DFT results

| Crystal | Symmetry | Case | Theory | Remark | Result |
|---|---|---|---|---|---|
| TaS2 | - | sheet, +1% biaxial strain in its plane | CHGNet 0.3.0 (machine-learned potential) | - | strain-induced change in total energy 1.764 meV per atom; avg. in-plane σ2D (tension > 0) 0.780 N/m |
| ordered Ga0.6Al0.4P0.6Sb0.4 | No. 160 | - | PET-OMat-S (machine-learned potential) | without LO-TO splitting | highest phonon wavenumber at q = 0 (without LO–TO splitting) 405 1/cm |
| Ca2ZrSnO6 | No. 123 | at the lattice parameters of Sr2ZrSnO6 | DFT-PBEsol | - | calculated bandgap energy 2.6 eV |
| Ag2In | No. 194 | - | MS2 | - | density of states within about 0.2 eV of the Fermi energy 0.222 states/eV per atom |
| Li2MnV3O8 | No. 160 | under 2 GPa | SevenNet-l3i5 (machine-learned potential) | - | average volume per atom 11 Å^3/atom |
| Na5LiF6 | No. 12 | uniaxial strain ε = -1.5% along [100] | PET-MAD-S 1.6 (machine-learned potential) | - | strain-induced change in total energy 0.659 meV per atom; uniaxial stress (+ tensile, − compressive) -1.217 GPa |
| NbCrN2 | No. 187 | at the lattice parameters of NbVN2 | DFT-PBE | - | total magnetic moment per atom 0.2 μB/atom |
| ordered Si0.5Ge0.5Se0.5S1.5 | No. 1 | - | HSE06@PBE | - | calculated bandgap energy 2.9 eV |